Simulation summary

free pair of neutral hafnium and lead atoms, lowest electronic state found, spin-unrestricted | scalar-relativistic r²SCAN | ⟨S^2⟩ at 1.6 Å separation: 0.74 | ⟨S^2⟩ at 1.8 Å separation: 0.38 | ⟨S^2⟩ at 2 Å separation: 0.00 | ⟨S^2⟩ at 2.2 Å separation: 0.00 | ⟨S^2⟩ at 2.4 Å separation: 0.00
low-density amorphous SiO2 network, one CO molecule, at one cell's lowest site, centred 3.28 Å from the nearest atom of the undisturbed glass, closest contact C to O 3.23 Å, at rest | r²SCAN+rVV10 (remark: the glass is a bond-switching model) | harmonic wavenumber ν̃ of the highest-frequency guest mode in a rigid glass matrix: 2190 1/cm | rigid-host harmonic frequency ω of guest mode 2 (in descending order of frequency): 120 1/cm | 3rd highest harmonic frequency of the guest (host atoms fixed): 90 1/cm | 4th highest guest harmonic frequency in the frozen-host approximation: 60 1/cm | 5th highest guest harmonic frequency in the frozen-host approximation: 60 1/cm | 6th highest guest harmonic frequency in the frozen-host approximation: 30 1/cm
non-crystalline InGaZnO4, O atom (bonded to 3 In; 3.17 Å from the defect) at an O vacancy (charge 0; the missing O was bonded to 2 In and 1 Ga; nearest metals Ga at 1.7 Å, In at 1.9 Å, In at 2.7 Å, In at 3.5 Å and In at 3.6 Å) | HSE06 on r²SCAN geometries (remark: such values missed their lab check; a learned potential made the glass) | ¹⁷O quadrupole coupling constant (C_Q): 5.66 MHz
hydroxylated monoclinic HfO2(-111), with 2.3 terminal OH and 2.3 bridging OH per nm², Cl atom (in Cl3MoO; bonded to Mo, and to Hf of the surface; Cl-Mo 2.47 Å, Cl-surface Hf 2.70 Å; one of 2 alike) of the adsorbed product of the step O-H* + MoOCl4 → O-MoOCl3* + HCl, coverage 0.76 per nm² | r²SCAN on r²SCAN+rVV10 geometries (remark: the product may have lower forms) | ground-state q_Bader(Cl): -0.61 e | Q_Bader of Cl (final state, incl. core-hole charge): 0.03 e | Bader electrons gained by the adsorbate upon core-hole creation (overestimates the charge transfer): 0.22 | spread of initial-state Cl 2p3/2 binding-energy shifts over like sites (maximum minus minimum): 0.21 eV
amorphous Si3N4 with surface concentrations [F] = 4.3 nm⁻² and [NH] = 4.3 nm⁻², etch step (*N)3SiF + HF(g) + H2O(g) → (*N)2SiF2 + *NH + H2O(g) (HF breaking the Si-N back bond, with H2O as the proton's relay), at the Si that starts bonded to F at 1.58, N at 1.73, N at 1.77 and N at 1.80 Å, whose 1.77 Å bond breaks, 1.16 nm² cell | HSE06-D3(BJ)//r²SCAN+rVV10 (remark: not checked against measurements; a better way to the gas may need less; its edge-sharing tetrahedra may be unusually reactive; one patch of a glass that a learned potential made; one site of one small amorphous model; the surface is metastable, as it has a lower form) | energy required to desorb the volatile reaction product: 0.37 eV
surface reaction MoO2F2(ads) + Si(ads) → MoO2F(ads) + SiF(ads) on Mo(110) | rev-vdW-DF2 (remark: this method puts whole depositions too far uphill) | reaction energy at infinite separation of the adsorbed species: -0.48 eV
one Mn atom on free-standing monolayer 1H-MoTe2 with two Te vacancies, one in each face and as close as they can be | HSE06+rVV10 on r²SCAN+rVV10 geometries (remark: not checked against measurements; assumes that the spin changes freely; leaving the opening costs more) | through-sheet diffusion barrier from the deepest site: 1.03 eV
bare ruthenium(0001), reaction [C3H9OSi]* + Hf(NMe2)4 → NMe2* + [C3H9OSi]Hf(NMe2)3* (Hf(NMe2)4 = tetrakis(dimethylamido)hafnium) at a full inhibitor layer of methoxytrimethylsilane (bound by SiMe3(OMe) → SiC4H11O* + ½ H2; 2.5 per nm²), less one molecule per cell,, 1.57 nm² cell, gas at 10 Pa | transition-state theory on optB88-vdW//r²SCAN+rVV10 (remark: not checked against measurements; from a constrained structure, not a true saddle; with estimated vibrations) | log10 of the forward rate constant from the adsorbed state (s⁻¹) at 250 °C: 1.0
Si [Fd-3m], in tension along [211], other stresses relaxed | r²SCAN | tensile modulus at low strain: 175 GPa
GaAs (F-43m) with N on 1.56% of the As sites (3.4×10²⁰ cm⁻³), periodic array of neutral dopants, at the undoped r2SCAN lattice, no spin-orbit coupling | TASK on r²SCAN geometries (remark: not checked against measurements) | folding-corrected conduction band slope dE/dk relative to the undoped band's, at the energy one electron per dopant would fill up to: 0.95 | fraction of spectral weight remaining in the unfolded conduction band at the one-electron-per-dopant filling level: 89 % | contribution of nitrogen orbitals to the conduction band at the hypothetical Fermi surface for one electron per dopant: 1.7 % | percentage contribution of the replaced atom to the undoped conduction band, at the level it would fill to if each dopant gave one electron: 0.6 %
bare copper(111), reaction Hhfac → hfac* + H* (by O-H scission; Hhfac = hexafluoroacetylacetone (enol)), 0.88 nm² cell | r²SCAN+rVV10 | O–H separation at the saddle point for the bond that breaks: 1.29 angstrom | lower bound on the imaginary frequency of the transition state: 1255 1/cm | zero-point correction to the TS energy referenced to the separated reactants: -0.24 eV
Ruddlesden-Popper Ba4Zr3O10, stress-free, space group I4/mmm, the ideal Ruddlesden-Popper cell's axes a ≤ b | PBEsol on r²SCAN+rVV10 geometries (remark: not checked against measurements) | avg. Ba Born effective charge (BEC, aa component): 2.65 e | mean Ba BEC along b: 2.65 e | mean cc component of the Born effective charge tensor of Ba: 2.88 e | avg. Zr Born effective charge (BEC, aa component): 6.02 e | mean Zr BEC along b: 6.02 e | mean cc component of the Born effective charge tensor of Zr: 5.70 e
adsorbed CH3CHCH2 on Si-terminated tetragonal MoSi2(112) | optB88-vdW//rev-vdW-DF2 (remark: the same calculation in rev-vdW-DF2 missed its lab check on binding energies) | harmonic free energy of adsorption at 10 Pa and 200 °C: 0.10 eV | harmonic free energy of adsorption at 10 Pa and 300 °C: 0.38 eV | harmonic free energy of adsorption at 10 Pa and 400 °C: 0.65 eV